First-principles data

SnGeSi14 (space group P1), neutral Si vacancy (site 11 of 14), 48-atom cell, from the pure elements by BEEF-vdW (remark: doubtful: it includes the strain energy of another functional's geometry) -> defect formation energy 3.36 eV